Calculated properties

With r2SCAN+U+rVV10, we obtain for VF4 in Cmme a magnetization M of 0.00 μ_B/atom.